Si2N2O (Cmc21), F on O's site next to P on Si's site, charge -2, atom: P with 2 N at 1.78 to 1.81 Å and 1 Si at 2.25 Å, part of the defect by r2SCAN → net Bader charge on P in the ground state 0.66 e
zinc-blende InP (F-43m), Zr on In's site, charge +1 by r2SCAN → 4-atom average of the P net atomic charge (Bader) at 2.5 Å from the defect center -1.04 e, 12-atom average of the In net atomic charge (Bader) at 4.2 Å from the defect center 0.82 e
InN (#186), P solute atom at an N lattice site near the I1 SF on (0001), defect charge of 0 by r2SCAN → QTAIM charge of P in the site adjacent to the fault plane -1.09 e, dNN(P), site closest to fault plane 2.437 angstrom, Bader charge of P far from the fault -1.10 e, nearest-neighbor distance of P far from the fault 2.435 angstrom, relaxation volume far from the fault 15.9 Å³
diamond-cubic Ge (Fd-3m), As on Ge's site next to P on Ge's site, at the measured lattice, charge 0, atom: P with 3 Ge at 2.33 to 2.34 Å, part of the defect by r2SCAN → net Bader charge on P in the ground state -0.62 e